SrCa5Ag6 [P2/m], neutral Sr-on-Ca antisite (site 2 of 3), 24-atom cell, from the pure elements by HSE (remark: doubtful: it includes the strain energy of another functional's geometry) => formation enthalpy 0.21 eV
ScFe5Ga7 [Cm], neutral Fe vacancy defect (Vac_Fe) (next to 4 Fe and 6 Ga), calculated in a cell of 26 atoms by PBEsol+DMFT => maximum long-time d-shell magnetic moment in the paramagnetic phase 1.815 μB, instantaneous d-shell moment (maximum over sites) 2.323 μB
NiYb [Pnma], (010) face, 5.8 Å thick film by HSE => ionisation energy 3.22 eV
TaNb2Mo2W [C2/m] by r²SCAN => average distance from Mo to its 8 nearest neighbors 2.787 Å, average distance from W to its 8 nearest neighbors 2.796 Å
Co2Ni4Al9 [R3] by BEEF-vdW => heat of formation -0.54 eV/atom
Y6NiGe2 [P-62m] by GGA-PBEsol => heat of formation -0.54 eV/atom
VNi3Se4 [P-43m] by r2SCAN+rVV10 => density of states within about 0.4 eV of the Fermi energy 0.856 states/eV per atom
CuHg2GaSe4 [I-4], Sn incorporated on the Ga sublattice (Sn_Ga), substitution level 1/5 by rMS-RPBEl => computed energy gap between occupied and unoccupied states 0.000 eV
NiNbP2 [P6_3/mmc], (10-10) face, 11.6 Å thick film by r2SCAN+rVV10 => γ_surf 2.18 J/m2
Sc4GeAsTe2 [P2/m] by r²SCAN => lattice parameter a 6.932 Å, cell length b 4.000 Å, cell parameter along the c axis 7.061 Å
Li2CrF6 [P42/mnm] by PBE0 => computed energy gap between occupied and unoccupied states 3.920 eV, maximum site-projected spin moment 1.732 μB
MnRhCoGe [F-43m], Ga incorporated on the Co sublattice (Ga_Co), x_Ga = 12.5% by MS1 => density of states within about 0.4 eV of the Fermi energy 0.316 states/eV per atom, spin polarization around the Fermi energy 57.84 %, total spin magnetic moment of the cell 40.01 μB, maximum site-projected spin moment 3.554 μB